Simulation summary

Calculations on CsIn3 in I-4m2 (-1.5% uniaxial strain along [001]) with HSE06 hybrid DFT yield a calculated energy band gap of 0.24 eV.